compound	symmetry	system	theory	remark	result
gaseous BBrI2	-	-	ωB97X-D3(BJ)	-	molecular dipole moment 0.14 D
clean Ti(0001) single-crystal surface	-	ordered monolayer of the thiol C18H38S (R-SH → RS* + ½ H2, R = octadecyl), surface density 4.49 molecules per nm², 1 in each cell	optB88-vdW on rev-vdW-DF2 geometries	this kind of calculation missed its lab check; r2SCAN+rVV10's magnetism here may be an artefact; such changes were mostly too negative; noisy by about 0.05 eV; without spin, though the layer may be magnetic	work function change upon coating -1.91 eV
amorphous WO3	-	reaction W-O + HF → W-F + H-O of one molecule with one W-O bond, at one 1.69 Å bond picked as typical, with the attacked W bonded to 6 O, and the leaving O to 1 W	r2SCAN+rVV10	not checked against measurements; a learned potential made the glass; its cells are open ones, with large voids; the search is unsure in glasses with a metal	E(pre-reaction complex) − E(empty glass) − E(free molecule) -0.45 eV
nitrogen vacancy (V_N) in the vicinity of the SiO2/GaN(1-100) interface	-	GaN side of interface 1, d = 0.5 Å, NN = 3 Ga + 1 Si	HSE06	one site in one model; the defect moves or rebonds away from this site; includes a wider rearrangement of the stack; this method missed its lab check	Fermi level position above the GaN VBM where the stable charge state changes between +3 and +1 1.71 eV; CTL (+3/+1) depth below the GaN CBM 1.50 eV; trap energy ET − EV for the +3/+1 transition, with respect to the a-SiO2 valence band 2.60 eV; separation between the amorphous SiO2 conduction-band edge and the +3/+1 trap level, EC − Et 4.87 eV
SiH3N(CH3)2* → N(CH3)2* + SiH3* on C54-TiSi2(111) (Si-terminated) with 5.9 I/nm² preadsorbed	-	slab area 1.36 × 10⁻¹⁴ cm² per cell	optB88-vdW//rev-vdW-DF2	the same calculation in rev-vdW-DF2 missed its lab check on clean surfaces' barriers; an adsorbed state may be short-lived; the layer has a lower arrangement that the search missed; the surface itself rearranges	activation barrier relative to the adsorbed reactant 0.80 eV
amorphous Ti38B25N37 with one Ti atom replaced by B	-	mean across local environments, one per site	r2SCAN	not checked against measurements; a learned potential made the glass; some hops don't start from their lowest state; some hops differ from the host atom's; sites were chosen for an easy hop of the host's atom	defect-pair binding energy with a neighbouring V_Ti (positive: attractive, negative: repulsive) 0.37 eV; excess activation energy of vacancy-mediated hopping over Ti's own (hop barrier difference less vacancy binding) -0.48 eV
a single Ag adatom on Cu(100) under 1.5% of biaxial compression	-	-	RPBE	the same calculation in r2SCAN+rVV10 missed its lab check on metal adatoms	Ead, free-atom reference (negative for exothermic adsorption) -1.889 eV
In-Ga-O in the amorphous phase (In:Ga at. ratio 1:5)	-	O atom (bonded to 3 Ga at 1.82 to 1.97 Å) (the higher in coupling of 2 such), quenched, defect-free, sample ID 7	r2SCAN with semicore states	such values missed their lab check; a learned potential made the glass	¹⁷O QCC (C_Q) 4.11 MHz
monoclinic HfO2	-	pair made of a Si substitutional on Hf and a Si substitutional on Hf, spin-polarized, total moment 1 μB at charge state +1 and 0 μB at charge state 0	HSE06	-	(+/0) thermodynamic transition level above the valence band edge 0.94 eV; (+/0) thermodynamic transition level below the conduction band edge 4.78 eV
a single Ni adatom on Mo(211)	-	-	transition-state theory on PBEsol with r2SCAN+rVV10's prefactor	the same calculation in r2SCAN+rVV10 missed its lab check on barriers	k_hop per path along the easiest direction (T = 25 °C) 110000 s⁻¹; k_hop per path along the easiest direction (T = 100 °C) 3.5e+06 s⁻¹; k_hop per path along the easiest direction (T = 250 °C) 1.8e+08 s⁻¹; k_hop per path along the easiest direction (T = 400 °C) 1.6e+09 s⁻¹
Gd-substituted rutile TiO2 with interstitial hydrogen (16-f.u. supercell, 1 Gd_Ti, 1 H_i)	-	lowest-energy arrangement identified, zero stress, space group P1, ideal rutile cell setting with a ≤ b	PBEsol on r2SCAN+rVV10 geometries	this method missed its lab check; the rutile cell can't hold a distortion that may lower it	electronic dielectric constant along a 6.85; electronic dielectric constant ε∞ along b 6.83; ε∞ along c 8.01
3C-SiC	F-43m	Be on Si's site, 3C polytype, charge 0, spin 1, about C2v symmetry, nucleus: C with 4 Si at 1.89 to 1.90 Å, 3.0 Å from the atom with the most spin, mean of 2 alike	r2SCAN on HSE06 geometries	-	Voronoi atomic spin population ρ 0.051 electrons
Si0.5Ge0.5(100)(2×1) with two H per dimer (one on each atom)	-	etch step (*GeH)(*Si)2Si(OH) + H2O(g) → (*Si)2Si(OH)2 + *GeH2 (H2O breaking the Si-Ge dimer bond), Si site, nearest neighbors before the step: O 1.66 Å, Si 2.35 Å, Si 2.36 Å, Ge 2.47 Å, bond broken: 2.47 Å, cell area: 1.22 nm²	transition-state theory on HSE06-D3(BJ)//r2SCAN+rVV10 with a ωB97M-V cluster correction	r2SCAN+rVV10 missed its lab check on barriers; one random arrangement of the alloy	log10 of the forward rate constant (s⁻¹) at 25 °C, starting from the adsorbed reactant -8.6; log10 of the forward rate constant (s⁻¹) at 250 °C, starting from the adsorbed reactant -0.1; log10 of the forward rate constant (s⁻¹) at 600 °C, starting from the adsorbed reactant 4.5
InGaZnO4 (amorphous)	-	In atom (with a share of the trapped electrons; neighbours O at 2.10, 2.12, 2.18 and 2.34 Å; nearest metal In at 2.93 Å; 1.58 Å from the defect) at an O vacancy with one H 4.2 Å away (charge -1; as H on metal; the missing O was bonded to 2 In, 1 Ga and 1 Zn; the metals nearest to the vacant site are In at 1.6 Å, In at 2.0 Å, Zn at 2.2 Å, Ga at 3.3 Å and Ga at 3.4 Å)	LAK ΔSCF on r2SCAN geometries	not checked against measurements; a learned potential made the glass; metals trap two of the electrons, and in HSE06 such forms are almost never as stable as charge +1; without the cell's charged background, about 0.2 eV higher per unit of positive charge	In 3d XPS binding energy shift vs. the mean over In atoms in the defect-free film -0.49 eV
water-induced Si-C bond scission in the Si(OH)3-CH2SiH3 cluster model of SiC or SiCO in aqueous solution	-	6 further explicit waters, in pure water, an alternative to the lowest path found, dissociative path	PBE0-D3(BJ)/SMD//B3LYP-D4	this method missed its lab check; rough, as a constrained structure stands in for a saddle	Δ‡G at 25 °C (greatest increase from the reactants or any preceding local minimum) 173.0 kJ/mol
amorphous phase of GeS2	-	reaction Ge-S + NH3 → Ge-NH2 + H-S of one molecule with one Ge-S bond, single typical site: bond length 2.21 Å, Ge under attack with 4 S neighbors, departing S with 2 Ge neighbors and a bond angle of 99°	r2SCAN on r2SCAN+rVV10 geometries	the same calculation in r2SCAN+rVV10 missed its lab check on reaction energies; a learned potential made the glass	energy of the product minus that of the free molecule plus the empty glass 0.73 eV
Ag(111)-supported Pd3 cluster	-	most stable cluster geometry obtained, surface reaction not included	r2SCAN+rVV10	this method missed its lab check	binding energy per atom relative to isolated adatoms (positive = bound) 0.39 eV; energy required to detach a single atom from the cluster onto the bare surface as an isolated adatom 0.73 eV; average energy per atom needed to remove all atoms of the cluster from the surface to vacuum as free atoms 3.45 eV
freestanding (001)-oriented monoclinic Hf0.5Zr0.5O2 (P21/c) thin film with a thickness of 6 cation layers	-	Hf and Zr in alternate planes, 2×1 cell, bare, doped with 2 Lu for Hf and 1 O vacancy per 53 Å² cell, dopants in the middle layers	r2SCAN+rVV10	not checked against measurements; the k-mesh can miss a band edge; 4f levels left out	IE at the face with the higher vacuum level in the undoped film 7.99 eV; ionization potential, face with the lower vacuum level before doping 7.35 eV; EA of the face with the higher vacuum level before doping 3.96 eV; electron affinity at the face with the lower vacuum level before doping 3.32 eV; calculated bandgap energy (counting any surface states) 4.03 eV
hydroxylated (010) surface of β-Ga2O3 with terminal and bridging OH densities of 5.8 and 5.8 nm⁻², respectively	-	reaction O-InCl2* + H2O → O-InCl(OH)* + HCl (co-reactant's ligand exchange; following O-H* + InCl3 → O-InCl2* + HCl; the grafted In is bonded to one O and two OH of the surface), slab model with a 1.37 nm² lateral cell	ωB97M-V//r2SCAN+rVV10	r2SCAN+rVV10 missed its lab check on barriers; the barrier may be largely the molecule's release from another site	activation energy from the adsorbed state 1.20 eV; apparent barrier referenced to separated reactants 0.37 eV; Ea,rev (from adsorbed products) 0.19 eV; energetic span of the reaction path, desorption included (largest rise from any state to a later one) 1.24 eV
O vacancy near the interface in HfO2/SiO2/Si(110)	-	in a-SiO2, 1.2 Å from the Si(110)/SiO2 interface (top Si face, interface 1), site bonded to 2 Si	r2SCAN	one site in one model; one charge is only metastable; not converged with the cell's size; the same calculation in HSE06 missed its lab check	+2/+1 CTL with respect to the VBM of Si -0.03 eV
aqueous-phase scission of the silicon–oxygen bond in Si(OSiH3)2(OCH3)-OSiH3 (a molecular model for SiO2) by H3PO4	-	microsolvated by 3 extra waters, 1 mol/L etchant, associative route	LC-ωPBE-D3(BJ)/SMD//B3LYP-D4	this method missed its lab check	Gibbs free energy of the product complex relative to the separated reactants at 25 °C 25.4 kJ/mol
gas-phase conversion of SiBr4 to SiBr3NHC(CH3)3 via protonolysis by (CH3)3CNH2 with release of HBr	-	-	transition-state theory with Eckart tunneling on r2SCAN-D4//ωB97X-D3(BJ)	the same calculation in ωB97M-V missed its lab check on rates	log10(k∞/cm³ molecule⁻¹ s⁻¹) at 100 °C -20.8; log10(k∞/cm³ molecule⁻¹ s⁻¹) at 200 °C -19.7; log10(k∞/cm³ molecule⁻¹ s⁻¹) at 300 °C -19.0; log10(k∞/cm³ molecule⁻¹ s⁻¹) at 400 °C -18.5
baddeleyite (ZrO2)	-	Pd substitutional on Zr, charge +2, spin 1, about C1 symmetry, nucleus: Zr with 7 O at 2.03 to 2.33 Å, 2.33 Å from the atom with the most spin	r2SCAN on HSE06 geometries	not checked against measurements; a lower, rearranged state exists	quadrupolar coupling constant of ⁹¹Zr -47.2 MHz
the reaction Ir(cod)(Cp)* → Ir(cyclo[CCHCHCHCH])(cod)* + H* on Ir(211) precovered with 7.7 CO per nm²	-	1.82 nm² cell, cod: 1,5-cyclooctadiene	optB88-vdW//rev-vdW-DF2	the same calculation in rev-vdW-DF2 missed its lab check on clean surfaces' barriers; the saddle has no imaginary mode on a rigid slab; the barrier may be too low, as DFT didn't follow the whole path	activation barrier relative to the adsorbed reactant 0.80 eV